Simulation summary

Calculations on CsSnPO<sub>4</sub> (P-3, No. 147) with DFT (r2SCAN) yield a density of 4.39 g/cm³, an energy above competing phases of 34 meV/atom and a cohesive energy of 4.79 eV/atom. Calculations on LiYbSb (P-62m) with DFT (r2SCAN) yield a bulk modulus of 41 GPa. With DFT (r2SCAN), we obtain for K<sub>3</sub>OCl (R-3, No. 148) a volume of 29.3 Å³ per atom. Calculations on Sr<sub>2</sub>MgP<sub>2</sub> (P2<sub>1</sub>/c, No. 14) (gap: HSE06, wavelength: 589, thickness: 500) with r²SCAN+rVV10 with independent particles and HSE06's gap, where absorption reaches 1 per μm yield a photon energy at which absorption reaches 1 per μm of 2.52 eV. Calculations on ThPa2Hf2P5 (R3m) with DFT (r2SCAN) yield a formation energy of -1.47 eV per atom. Calculations on GdSbO<sub>4</sub> (I4<sub>1</sub>/a, No. 88) with Slack's formula on r²SCAN's elastic constants yield a lattice thermal conductivity at 300 K by Slack's formula of 1.3 W/(m K). With DFT (r2SCAN), we obtain for ZrIn<sub>4</sub> (Cmmm, No. 65) a calculated band gap of 0.00 eV. Calculations on CaEu<sub>2</sub>Te<sub>3</sub> (P6<sub>3</sub>22, No. 182) with DFT (r2SCAN) yield a density of 5.73 g/cm³, an energy above competing phases of 69 meV/atom, a cohesive energy of 4.09 eV/atom and a states at Fermi level of 0.04 per eV per atom.